Computed values

Calculations on an As vacancy near the interface of Al2O3 on cation-terminated In0.5Ga0.5As(001) (4.9 Å into the In0.5Ga0.5As from interface 1, the upper cation-terminated (001) face of In0.5Ga0.5As against Al2O3, at a site bonded to 2 Ga + 2 In) with HSE06 hybrid DFT (remark: one site in one model; one charge is only metastable; the defect moves or rebonds away from this site; includes a wider rearrangement of the stack; this method missed its lab check) yield a Fermi level position above the In$_{0.5}$Ga$_{0.5}$As VBM where the stable charge state changes between -2 and -3 of 1.11 eV, an E$_{C}$ − E$_{t}$ (-2/-3, In$_{0.5}$Ga$_{0.5}$As) of -0.59 eV, a (-2/-3) charge transition level above the VBM of amorphous Al$_{2}$O$_{3}$ of 3.50 eV and an E$_{CBM}$(a-Al$_{2}$O$_{3}$) − ε(-2/-3) of 1.94 eV.